Computed values

Crystal  Space group  Method  Magnetization M [μB/atom]
Lu3ScV4O16  P-4m2  r²SCAN  0.00
CuK<sub>2</sub>P  Cmcm  r2SCAN+rVV10  0.00